Task: estimate the TM result for the (11-20) surface of AuIn2SnBi (P3m1) (4.5 Å film) (remark: doubtful).
Answer: density of states within about 0.2 eV of the Fermi level 0.441 states/eV per atom

Task: estimate the optB88-vdW result for the (010) surface of Hf2TiMoN2 (Amm2) (7.5 Å film).
Answer: density of states within about 0.2 eV of the Fermi level 0.716 states/eV per atom

Task: estimate the BEEF-vdW result for a (110)-oriented surface of SnPd4Mg5 (P4/mmm) (8.8 Å film).
Answer: density of states within about 0.2 eV of the Fermi level 0.375 states/eV per atom

Task: estimate the HSE06 result for a (10-10)-oriented surface of GaIrV (P-62m) (6.2 Å film) (remark: doubtful: the cells may be in different spin or electronic states, so their differences needn't come from the stated change).
Answer: density of states within about 0.2 eV of the Fermi level 0.347 states/eV per atom

Task: estimate the SOGGA result for a (10-10)-oriented film of Cu5Au (about 12 Å thick ({11-20} on the underlying hexagonal axes)).
Answer: density of states within about 0.2 eV of the Fermi level 0.295 states/eV per atom

Task: estimate the PBEsol result for Ga3PdRh2Sc3 (P-62m) (remark: doubtful).
Answer: density of states within about 0.2 eV of the Fermi level 0.635 states/eV per atom

Q: What does HSE06 give for a (111) film of WMo (about 7 Å thick, with Ta for the outermost W)?
A: The density of states within about 0.2 eV of the Fermi level is 0.454 states/eV per atom.

Q: What does BEEF-vdW give for a (100)-oriented surface of dititanium carbide (Pnma) (5.0 Å film)?
A: The density of states within about 0.2 eV of the Fermi level is 0.887 states/eV per atom.

Q: What does r²SCAN give for the (11-20) surface of Pt2PdGe4 (R-3m) (6.0 Å film)?
A: The density of states within about 0.2 eV of the Fermi level is 0.450 states/eV per atom.

Q: What does LDA give for a (110) film of SrCa4Mg (about 8 Å thick (on the ordered crystal's own axes), with La for the outermost Ca)?
A: The density of states within about 0.2 eV of the Fermi level is 1.560 states/eV per atom.

Task: estimate the optB88-vdW result for a (11-20)-oriented surface of Au2NiSb6 (P-31m) (10.2 Å film).
Answer: density of states within about 0.2 eV of the Fermi level 0.503 states/eV per atom

Task: estimate the HSE06 result for a (0001)-oriented surface of hexagonal Pt3Zr (6.9 Å film).
Answer: density of states within about 0.2 eV of the Fermi level 0.491 states/eV per atom

Task: estimate the r²SCAN+SOC result for a (10-10)-oriented surface of AlPtHf (P-62m) (18.4 Å film).
Answer: density of states within about 0.2 eV of the Fermi level 0.437 states/eV per atom

Task: estimate the HSE12s result for a (110)-oriented surface of Al5Ni4Ti (P4/mmm) (6.0 Å film).
Answer: density of states within about 0.2 eV of the Fermi level 0.434 states/eV per atom

Task: estimate the TASK result for the (100) surface of CaPd4In2 (P42/mnm) (11.7 Å film).
Answer: density of states within about 0.2 eV of the Fermi level 0.329 states/eV per atom

Q: What does BEEF-vdW give for a (100)-oriented surface of RuMoV (P4/nmm) (6.0 Å film)?
A: The density of states within about 0.2 eV of the Fermi level is 1.004 states/eV per atom.